Mo2Pt2Se5Te3 [P3m1] by HSE06 (remark: doubtful: it includes the strain energy of another functional's geometry) -> E_form -0.26 eV per atom
ZrRhAgSn [F-43m] by MACE-MPA-0 (machine-learned potential) -> elastic stiffness constant C11 131.0 GPa, elastic stiffness constant C12 137.7 GPa, elastic stiffness constant C44 62.50 GPa